Calculated properties

Q: What does DFT-r2SCAN give for interstitial N at the Σ5 (310)[001] symmetric tilt grain boundary in fcc Cu (one N atom per 0.20 nm² of boundary, pulled along its normal at 0 K with the lateral lattice held, 40-site bicrystal 3.6 Å across at its narrowest with boundaries 12 Å apart, strain counted from the clean bicrystal's length)?
A: The distance between the Cu-N neighbours that the load stretches most (at the highest stress) is 3.25 Å, the R_void,max at the highest stress, to the nearest nuclear center is 2.3 Å and the max. lateral slip, neighbouring atoms, at peak stress is 0.5 Å.